r2SCAN predicts that CaMgSn in Pnma has a net magnetic moment μ of 0.00 μ_B/atom.

r2SCAN+U ΔSCF predicts that Gd2Si2O7 (gadolinium pyrosilicate) in P2_1/c (site: Gd2) has a Ce³⁺ Stokes shift of 0.48 eV.

r2SCAN gives RbBa4Nb13O22 in I4mm an elastic modulus (E) of 231 GPa.

r2SCAN predicts that the (211) surface of FeCoB in Ima2 has a surface energy of 2.71 J/m².

r2SCAN+U predicts that BaNiAs2O7 in P2_1/c has a maximum local moment m_max of 1.70 μ_B, a μ_0M_s of 0.00 T and an energy gain of the FM state over the most stable alternative spin configuration of -1 meV per magnetic atom.

r2SCAN+rVV10 gives the (001) surface plane of PdAlF7 in P2_1/c a semilocal ionization energy of 10.19 eV and an electron affinity E_ea calculated with a semilocal XC functional of 9.28 eV.

r2SCAN+rVV10 predicts that Sr3BrCl5 in C2/m has a net magnetic moment μ of 0.00 μ_B/atom.

r2SCAN gives the (116) surface of ZrGeSi in I41/amd a surface energy of 1.39 J/m².

PBEsol gives KMo4O6 in P4/mbm a crystal density of 6.54 g/cc, an E_compound − E_competing phases of -44 meV/atom and a DOS at E_F of 0.35 per eV per atom.

r2SCAN gives Co2Be3Si in P4mm a cell volume per atom of 9.0 A^3/atom.

r2SCAN predicts that interstitial He in Sc6Ni12Pt4Si7 in F-43m has a He binding energy (one added atom) of -0.90 eV, a V(host + one He atom) − V(host) of 1.4 Å³ and a M_tot(host cell + one He atom) − M_tot(host cell) of 0.00 μ_B.

r2SCAN predicts that Mg3Ga8Al2Sn3P16 in P-42c has a crystal density of 3.63 g/cc, an E_compound − E_competing phases of 22 meV/atom and a cohesive energy of 3.58 eV per atom.

r2SCAN gives Ti33N38 in P4/mmm a modulus of rigidity of 67 GPa and an elastic modulus (E) of 176 GPa.

r2SCAN gives BaBeSi in P4/nmm a crystal density of 3.53 g/cc, a cohesive energy of 3.71 eV per atom and a DOS at E_F of 0.266 per eV per atom.

r2SCAN+rVV10 predicts that AgW19Te6Se32 in R3 has a cell volume per atom of 22.5 A^3/atom.

r2SCAN+rVV10 predicts that RaNbO3 in Pm-3m has an enthalpy of formation of -3.10 eV per atom.

r2SCAN predicts that NbW2B in Pmmn has a cell volume per atom of 13.7 A^3/atom.

HSE06 predicts that YZr2O5Cl in P-3m1 has a calculated minimum direct energy gap of 5.62 eV.

r2SCAN gives Mn3CoSi6 in P-4c2 a crystal density of 5.39 g/cc, an E_compound − E_competing phases of 155 meV/atom, a cohesive energy of 4.40 eV per atom and a DOS at E_F of 0.36 per eV per atom.

G₀W₀@r2SCAN predicts that GaTi2VO8 in Cmce (against: water) has a bandgap calculated with G0W0 of 2.53 eV.

In the lab, RhBi2 (P21/c) shows a density of 11.94 g/cm³ (α, X-ray). r2SCAN+rVV10 gives RhBi2 in P21/c a crystal density of 11.81 g/cc, an E_compound − E_competing phases of -49 meV/atom, a cohesive energy of 3.87 eV per atom and a DOS at E_F of 0.16 per eV per atom.

HSE06 gives MgNiO2 in I4_1/amd a calculated band-gap energy of 5.01 eV.

r2SCAN predicts that YTiNbO6 in P2_1/c has a net magnetic moment μ of 0.00 μ_B/atom.

r2SCAN gives Sc4TaC4 in C2/m a calculated band-gap energy of 0.00 eV.

HSE06 gives Sc2O2Te in C2/c a calculated minimum direct energy gap of 2.53 eV.

r2SCAN predicts that CdZn3O4 in P3m1 has a crystal density of 6.02 g/cc and an E_compound − E_competing phases of 56 meV/atom.

r2SCAN predicts that RbTl3Cr2V2Cl10F2 in P1 has a bulk modulus B_0 of 16 GPa.

r2SCAN+U predicts that Ca6VMo5O24 in P-1 has a modulus of rigidity of 38 GPa and an elastic modulus (E) of 98 GPa.

r2SCAN predicts that V_C^0 in Cr3SnC6SbTe2 in P3m1 has a total magnetic moment difference (cell with one vacancy minus perfect cell) of 1.82 μ_B.

r2SCAN predicts that Al2TiN2 in P-6m2 has a crystal density of 3.92 g/cc, an E_compound − E_competing phases of 340 meV/atom, a cohesive energy of 5.45 eV per atom and a DOS at E_F of 0.17 per eV per atom.

r2SCAN predicts that LuTi30C31 in R-3 has a crystal density of 5.18 g/cc, an E_compound − E_competing phases of 19 meV/atom, a cohesive energy of 7.09 eV per atom and a DOS at E_F of 0.13 per eV per atom.

r2SCAN gives Zr6Fe9Al2Si in P63/mcm a mean formation energy of a set of vacancies of 2.67 eV.